Calculated properties

YScGeSiO₇ (P1, No. 1)
functional: DFT (PBEsol)
remark: doubtful: it includes the strain energy of another functional's geometry
energy of mixing from Y2GeSiO7 and Sc2GeSiO7 in the Cm structure: -3.484 meV/atom